## Sn4SOSeTe (Pm)
rVV10 results
enthalpy of formation: -0.60 eV per atom

## Sn2Al (I4/mmm, no. 139), -4.5% uniaxial strain along [110]
GGA-PBE results
remark: doubtful
strain-induced change in total energy: -2.923 meV per atom

## BC2N (P2221), -2.4% biaxial strain in the (010) plane
rev-vdW-DF2 results
calculated minimum direct band gap: 2.302 eV

## KPdF3 (Pm-3m, no. 221)
SevenNet-0 (machine-learned potential) results
VRH shear modulus G: 17.22 GPa
Young's modulus E in the Hill approximation: 47.36 GPa
c11: 99.87 GPa
c12: 45.04 GPa
c44: 12.50 GPa
Poisson's ratio from the Hill-averaged bulk and shear moduli: 0.375

## Sc2O2Te (I4/mmm)
LAK results
calculated bandgap energy: 0.34 eV

## La3AlO6 (P3m1, no. 156)
GGA-PBE results
crystallographic density Dx: 5.995 g/cc
mean NN distance: 2.257 Å
cell parameter a: 3.815 Å
lattice constant c: 11.86 Å
mean distance between the aluminum site and the 4 closest atoms: 2.105 Å

## tungsten(IV) oxide, 2D sheet
GGA-PBEsol results
average in-plane Young's modulus of the sheet: 246.3 N/m

## ScAsO4 (I-4)
r²SCAN results
mean atomic volume: 22.5 Å^3/atom

## WTiO4 (Cmmm, no. 65), -1.5% biaxial strain in the (100) plane
GGA-PBE results
cell parameter a: 6.722 Å
b lattice parameter: 6.822 Å
lattice constant c: 2.832 Å
crystallographic density Dx: 7.562 g/cc
mean NN distance: 1.974 Å
d_min(O–first shell): 1.972 Å

## CsLuS2O8 (C2/m, no. 12)
MACE-MPA-0+D3(BJ) (machine-learned potential) results
enthalpy of formation: -2.38 eV per atom

## AlYO3 (P3m1), -1% biaxial strain in the (0001) plane
GW (G₀W₀@PBE) results
calculated bandgap energy: 4.61 eV

## HfNbW2Mo4 (P4/mmm, no. 123)
SevenNet-0 (machine-learned potential) results
enthalpy of formation: -0.15 eV per atom